Computed values

DFT (r2SCAN) run on Zr5Co2 (space group C2/c) finished: G-modulus = 32 GPa, E = 88 GPa
r2SCAN+U run on Ni3TeO6 (space group R3) finished: G-modulus = 87 GPa, E = 224 GPa
r2SCAN's harmonic phonons, and in part a learned potential's expansion of a structure that it relaxed and DFT didn't run on alpha-aluminium oxide finished: zero-point renormalisation (ZPR) of the bandgap using r2SCAN phonons = -838 meV, band-gap shift ΔEg at 300 K from the static-lattice value, using r2SCAN phonons = -933 meV, slope of Eg(T) near 300 K with phonons from r2SCAN = -0.780 meV/K
hybrid DFT (HSE06) run on KYSiS4 (space group P21) finished: calculated bandgap energy = 3.91 eV
DFT (r2SCAN) run on Ca2Mg12Pt7 (space group P-6), neutral Mg vacancy finished: vacancy-induced change in total magnetic moment = 0.00 Bohr magnetons
DFT (r2SCAN) run on KAuCd₃ (space group Cmcm, #63) finished: G-modulus = 7 GPa, E = 20 GPa
a hydrogen-like model (on r2SCAN's band mass) run on Be2Sn2AsP3 (space group C2), Te on P's site (remark: a hydrogen-like estimate) finished: HSE06 donor charge transition level below the conduction band minimum = 0.03 eV, HSE06-calculated depth ΔE of the deepest defect level from the closer of Ec and Ev = 0.03 eV
r2SCAN+rVV10 run on Gd3Pd4Si4 (space group Immm) finished: largest atomic magnetic moment = 7.12 Bohr magnetons, magnetisation μ0M = 0.00 T, magnitude of the spin polarisation of the Fermi-level density of states = 0.00 %, energy by which FM order is favored over the best competing order = -10 meV per magnetic atom
r2SCAN+D4 run on Ti2SbTe2 (space group R-3m) finished: mass density = 6.16 g cm⁻³, energy above the lowest-energy combination of other phases = 72 meV atom⁻¹, electronic density of states at the Fermi level N(EF) = 0.62 per eV per atom
DFT (PBEsol) run on Ca₂InN (space group Cmcm, #63) finished: net magnetic moment μ = 0.00 μB/atom
DFT (r2SCAN) run on Ba₃Sc₂Cr₂As₂O₅ (space group I4/mmm, #139) finished: mean atomic volume = 17.9 Å³ per atom
DFT (r2SCAN) run on Pt₅TlSi (space group P4/mmm, #123) finished: elongation of the Wulff shape = 1, flatness of the Wulff construction = 1.12, surface area fraction of the dominant form on the equilibrium crystal shape = 32.2 %, Wulff-shape surface energy Σγ_hkl A_hkl/ΣA_hkl = 1.46 J m⁻², formation energy at a particle size of 5 nm = -0.196 eV/atom, Wulff crystal sphericity = 0.96
the study of a defect (r2SCAN, against HSE06's band edges, with one trapped carrier's self-interaction removed) run on Zn2SiO4 (space group Pbca), interstitial F finished: defect formation energy for a midgap Fermi level, minimized over the allowed atomic chemical potentials = 2.04 eV, interstitial E_f at EF = Eg/2 (elemental chemical potential) = -0.76 eV
DFT (r2SCAN) run on CaYPd8B2 (space group P6/mmm) finished: mass density = 8.73 g cm⁻³, energy above the lowest-energy combination of other phases = 43 meV atom⁻¹, cohesive energy = 4.89 eV/atom, electronic density of states at the Fermi level N(EF) = 0.25 per eV per atom
HSE06 (on a learned potential's structures, which DFT didn't relax again where its forces were small, with any size correction from that potential's own relaxations, and in HSE06's lattice) run on Zn₂In₂O₅ (space group R3m, #160) finished: HSE06 migration barrier of interstitial Cu along the lowest-energy path = 0.492 eV
DFT (r2SCAN) run on Zr4PS5 (space group C2/m) finished: net magnetic moment μ = 0.00 μB/atom
r2SCAN+U+rVV10 run on trirutile nickel(II) antimonate finished: heat of formation = -1.62 eV/atom
DFT (r2SCAN) run on ReRu3 (space group P63/mmc) finished: bulk modulus B = 356 GPa
DFT (r2SCAN) run on ordered Ba₀.₅Sr₀.₅Hf₀.₅Zr₀.₅O₃ (space group F4̄3m, #216) finished: mass density = 6.80 g cm⁻³, energy above the lowest-energy combination of other phases = 26 meV atom⁻¹, cohesive energy = 6.89 eV/atom
r2SCAN+D4 run on SbSe₂ (space group R3̄m, #166) finished: bulk modulus B = 36 GPa
r2SCANh run on Ca₁₆TiGe₁₅N₃₂ (space group I4̄, #82) finished: calculated bandgap energy = 4.18 eV
r2SCAN+rVV10 run on Pd₄Ag₇Au (space group P1, #1) finished: bulk modulus B = 143 GPa
the study of a defect (r2SCAN, against HSE06's band edges) run on Ba₅Ge₂N₆ (space group C2/c, #15), substitutional technetium impurity at the germanium site (Tc(Ge)) finished: defect formation energy for a midgap Fermi level, minimized over the allowed atomic chemical potentials = 0.27 eV, defect formation energy at mid-gap on the lowest-energy site under the most favorable growth conditions = 0.27 eV
DFT (r2SCAN) run on KAu₃In₄ (space group P4/mmm, #123) finished: heat of formation = -0.33 eV/atom
r2SCAN, against HSE06's band edges run on Ti9SnO20 (space group C2/m), Cr on Ti's site finished: donor level below the CBM = 2.23 eV, defect acceptor level above the valence band edge = 1.44 eV, ionisation energy of the defect's deepest level with respect to the closer band edge = 1.44 eV
DFT (r2SCAN) run on Sc₆Zr₂N (space group C2/c, #15) finished: mean atomic volume = 21.7 Å³ per atom
DFT (r2SCAN) run on CdZn₂Te₃ (space group Imm2, #44) finished: mass density = 5.66 g cm⁻³, energy above the lowest-energy combination of other phases = 7 meV atom⁻¹, cohesive energy = 2.37 eV/atom
HSE06+D3 run on TiSnS3 (space group Pnma) finished: net magnetic moment μ = 0.00 μB/atom
DFT (r2SCAN) run on Ni₄GaGe₃ (space group Cm, #8) finished: heat of formation = -0.27 eV/atom
DFT (r2SCAN) run on CaMg4Ga2 (space group P42/mnm) finished: heat of formation = -0.24 eV/atom
RPBE run on kesterite-type CZGS, (1 0 0) surface plane (remark: on (100), next to Cu and S) finished: dissociative adsorption barrier of gas-phase H₂ (RPBE) = 0.618 eV, DFT-RPBE transition state energy for dissociative chemisorption of H₂ = 0.62 eV, DFT-RPBE energy of side-by-side H₂ dissociation products = 0.15 eV
r2SCAN+rVV10 run on tetragonal pentatungsten trisilicide, (1 1 2) surface plane finished: vacuum work function = 4.64 eV